Computed values

formula; symmetry; case; functional; atomic volume [A^3/atom]
rhombohedral GaMg3Sr2; R-3m; -; r2SCAN meta-GGA; 28.6
cubic Cu3Sc; Fm-3m; -; r2SCAN meta-GGA; 13.9
tetragonal Pd5SbSc; P4/mmm; -; r2SCAN meta-GGA; 17.1
orthorhombic SiSn; Pmna; -; DFT-LDA; 25.3
trigonal GaInSTe; P-3m1; (0001) in-plane biaxial strain of -1.5%; PBEsol+D3; 26.1
orthorhombic GeRuSi2Y; Fmm2; -; HSE06 hybrid DFT; 17.4
Sc2InN3; I4/mmm; -; SCAN; 11.8
tetragonal Al2At3; I41/amd; -; DFT (PBEsol); 34.7